Computed values

NiZn₂O₄ (nickel zinc oxide) (#74), Cd_Zn center (6-fold site), 1 in 8; DFT-r2SCAN; lattice constant a: 5.815 Å; cell length b: 5.815 Å; lattice parameter c: 8.604 Å; doped-site bond distance d_avg, averaged over the 6 nearest neighbours: 2.203 Å; ΔV_atom/V_atom: 2.812 %